Calculated properties

[r2SCAN+rVV10] Ag₂BaS₂ (0001)/As₂Te₃ (001): work of separation per unit area = 0.54 J m⁻², minimum atom–atom distance between film and substrate = 2.67 Å, dipole-induced potential shift at the interface = 0.26 eV